Calculated properties

diffusion of the pair of substitutional O and a vacancy on N sites along the (11-22) twin boundary in WC-type TaN
functional: GGA-PBEsol
remark: not checked against measurements
segregation energy from the same defect in bulk TaN (negative if bound): -2.38 eV